Simulation summary

TiTaMo<sub>2</sub> in No. 225, hafnium replacing titanium, 1/8 substitution by DFT-PBEsol => D(E) averaged from about 0.4 eV below to about 0.4 eV above E<sub>F</sub> 1.076 states/eV per atom
ThAl2 in Fd-3m, Ni substituting for Al, 1 in 16 by DFT-PBEsol => substitutional energy -0.03 eV
Cd<sub>6</sub>Te<sub>5</sub>Se in No. 157 by PET-OMat-S+D3(BJ) (machine-learned potential) => G<sub>Hill</sub> 12.25 GPa, Hill-averaged Young's modulus 33.40 GPa, elastic modulus C<sub>11</sub> 57.94 GPa, elastic modulus C<sub>12</sub> 35.51 GPa, elastic modulus C<sub>13</sub> 27.39 GPa, elastic modulus C<sub>33</sub> 69.74 GPa
Al<sub>4</sub>As<sub>3</sub>P in No. 215 by DFT-PBE => mean high-frequency relative permittivity 9.150, long-wavelength index of refraction (isotropic average) 3.025, birefringence Δn (n<sub>e</sub> − n<sub>o</sub>) 0.000
brizziite (sodium antimonate), (11-20) face, 8.0 Å thick film by DFT-PBEsol => surface energy 1.14 J m⁻²
WCrS<sub>2</sub>Se<sub>2</sub> in No. 156, antimony replacing sulfur (next to 3 Cr), -2% biaxial strain in the (0001) plane, 1/8 doping by DFT (LDA) (remark: doubtful: it includes the strain energy of another functional's geometry) => substitutional energy 2.23 eV
Hg<sub>2</sub>ZnTe<sub>3</sub>(010) slab in No. 44, 13.7 Å thick film by DFT-PBE => computed direct band gap 0.535 eV
YSc<sub>2</sub>GaN<sub>4</sub> in No. 160, neutral scandium on the yttrium site, 32-site supercell, all Δμ = 0 relative to the elemental phases by PET-MAD-S 1.6+D3(BJ) (machine-learned potential) => ΔE<sub>f</sub> -0.72 eV
Al<sub>4</sub>P<sub>3</sub>As in No. 38, cadmium replacing aluminum (next to 4 P), -1.2% biaxial strain in the (001) plane, 1/16 doping by DFT (LDA) => lattice constant a 3.838 Å, b-axis lattice constant 7.675 Å, unit cell dimension c 11.24 Å, average of the 4 shortest interatomic distances from the doping site 2.507 Å, relative change in mean atomic volume 1.117 %
SiO<sub>2</sub> (silica) in No. 119, neutral vacancy on the oxygen sublattice (site 3 of 3), 30-atom supercell by PBE0@PBE => computed widest band gap in the vicinity of the Fermi level 7.049 eV, computed highest occupied to lowest unoccupied eigenvalue gap 7.049 eV [lab value: undoped SiO2 (phase not stated): band gap = 9.0 eV (300 K)]
orthorhombic palladium monogermanide(010) slab, 7.2 Å thick film by DFT-PBEsol => D(E) averaged from about 0.4 eV below to about 0.4 eV above E<sub>F</sub> 0.430 states/eV per atom
Mo<sub>3</sub>WSi<sub>8</sub>(010) slab in No. 71, 3.9 Å thick film by DFT-PBEsol => D(E) averaged from about 0.2 eV below to about 0.2 eV above E<sub>F</sub> 1.096 states/eV per atom